Rb2NbCl6 (Fm-3m), (111) surface, 23.0 Å film by r2SCAN → surface energy per unit area 0.1 J/m²